DFT results

We ran PET-MAD-S 1.6 (machine-learned potential) on Si₂CGe in P3m1 and found that its formation energy per atom is 0.35 eV/atom.
When PdNiGeSi in Pmn2₁ is calculated with WC (remark: doubtful: it includes the strain energy of another functional's geometry), the formation energy per atom is -0.45 eV/atom.
We ran DFT (LDA) on WMo₃S₃Te₅ in Cm (remark: doubtful: it includes the strain energy of another functional's geometry) and found that its formation energy per atom is -0.51 eV/atom.
We ran DFT (r2SCAN) on MgSnSe₂ in P4mm (remark: doubtful: it includes the strain energy of another functional's geometry) and found that its formation energy per atom is -0.65 eV/atom.
When ZrTaNb₄N₆ in P3m1 is calculated with DFT-PBE, the formation energy per atom is -1.20 eV/atom.
We ran DFT-PBE on In2GaAlSe6 in Cm and found that its formation energy per atom is -0.55 eV/atom.
We ran DFT-PBE on RbLaTiNbO₆ in F4̄3m (remark: doubtful: it includes the strain energy of another functional's geometry) and found that its formation energy per atom is -2.83 eV/atom.
We ran DFT-PBE on Pd₂Pt₂GeSi₃ in Pm and found that its formation energy per atom is -0.58 eV/atom.
We ran PBE+D3(BJ) on Al₂TeSe in R3m and found that its formation energy per atom is -0.44 eV/atom.
When SnGeSi6 in P1 (P1 order with 67% unlike pairs) is calculated with revTPSS (remark: doubtful: it includes the strain energy of another functional's geometry), the formation energy per atom is 0.09 eV/atom.
When AlB₂N₃ in P3m1 is calculated with DFT-PBE, the formation energy per atom is -0.96 eV/atom.
We ran DFT-PBEsol on InGa3Sb2P6 in P-4m2 and found that its formation energy per atom is 0.03 eV/atom.
We ran DFT-PBEsol on SbTaN2O in Fmmm and found that its formation energy per atom is -0.87 eV/atom.
We ran DFT (r2SCAN) on Zn4Se3Te in P3m1 (remark: doubtful: it includes the strain energy of another functional's geometry) and found that its formation energy per atom is -0.75 eV/atom.
When Na₄MgAg in I422 is calculated with PET-OMAD-S (machine-learned potential), the formation energy per atom is 0.05 eV/atom.
We ran DFT-PBEsol on AlGaS₃ in R32 and found that its formation energy per atom is -0.83 eV/atom.
We ran DFT (LDA) on NaZnHBr₂ in Pmmm and found that its formation energy per atom is -1.03 eV/atom.
When AuMn₂FeO₄ in Pmmm is calculated with DFT (LDA), the formation energy per atom is -0.90 eV/atom.
When Sr₂Zr₂P₃Cl₃ in Amm2 is calculated with PET-OMAD-S (machine-learned potential), the formation energy per atom is -1.42 eV/atom.
When Ni₃AgInBi in P3m1 is calculated with DFT-PBE (remark: doubtful: it includes the strain energy of another functional's geometry), the formation energy per atom is 0.12 eV/atom.
We ran DFT (r2SCAN) on RhCo₂Ni in Pmm2 (remark: doubtful: it includes the strain energy of another functional's geometry) and found that its formation energy per atom is 0.00 eV/atom.
We ran revPBE on BaTi₂HfO₆ in P4/mmm (remark: doubtful: it includes the strain energy of another functional's geometry) and found that its formation energy per atom is -2.52 eV/atom.
When Ba₂ScNbO₆ in P4/mmm is calculated with DFT (LDA) (remark: doubtful: it includes the strain energy of another functional's geometry), the formation energy per atom is -3.47 eV/atom.
We ran PET-OMAD-S (machine-learned potential) on CsKAgSbCl₆ in F4̄3m and found that its formation energy per atom is -1.29 eV/atom.